Computed values

Calculations on TlTaO3 (space group R3m) with DFT (r2SCAN) yield a ρ of 9.53 g/cm³ and a cohesive energy of 6.19 eV atom⁻¹.
Calculations on Na5Mn6Sb4As2 (space group Cm, #8) with DFT (r2SCAN) yield a ρ of 4.36 g/cm³, a ΔE vs. competing phases of 50 meV/atom, a cohesive energy of 2.89 eV atom⁻¹ and a density of states at the Fermi energy of 0.31 per eV per atom.
With DFT (PBE), we obtain for CrMnB4 (space group P-6m2, #187) a formation enthalpy of -0.3 eV atom⁻¹.
Calculations on Fe2OF3 (space group P21, #4) with r²SCAN+U yield a magnetization M of 0.0 μB/atom.
With DFT (r2SCAN), we obtain for defect pyrochlore PbReO3 a maximum magnetic moment on an individual atom of 1.03 μB, a saturation magnetic polarisation J_s of 0.00 T, an unsigned degree of spin polarisation at E_F of 0.0 % and an energy of the lowest non-ferromagnetic order relative to the ferromagnetic state of -16 meV per magnetic atom.
With DFT (r2SCAN), we obtain for α-BaCu2Se2 a r2SCAN high-frequency relative permittivity of 9.00.
With DFT (PBE), we obtain for NaTlI4 (space group F222) a ρ of 2.09 g/cm³, a ΔE vs. competing phases of 63 meV/atom and a cohesive energy of 1.98 eV atom⁻¹.
Calculations on La4NiPtSb4 (space group P21/m) with DFT (r2SCAN) yield a formation enthalpy of -1.3 eV atom⁻¹.